Sc2Pt3CuSi4 in P-4m2, neutral Pt-on-Sc antisite, 40-atom cell by DFT-HSE06 -> near-Fermi-level density of states (DOS, window half-width ≈ 0.4 eV) 0.306 states/eV per atom